{"formula": "Ni", "sg": "Fm-3m", "case": "(001) surface, 12.1 Å film", "xc": "DFT (PBEsol)", "net magnetization [Bohr magnetons per atom]": 0.7}
{"formula": "orthorhombic ordered Sn0.5Si0.5O2", "sg": "Fmmm", "xc": "DFT (PBE)", "CBM effective mass [mₑ]": 0.52}
{"formula": "ScInAl2O6", "sg": "R3", "xc": "LAK", "volume per atom [Å3/atom]": 10}
{"formula": "cubic LiPd2Sn", "sg": "Fm-3m", "case": "(110) face, 9.0-Å-thick slab", "xc": "RPBE", "remark": "doubtful: it includes the strain energy of another functional's geometry", "γ_surf [J/m2]": 0.8}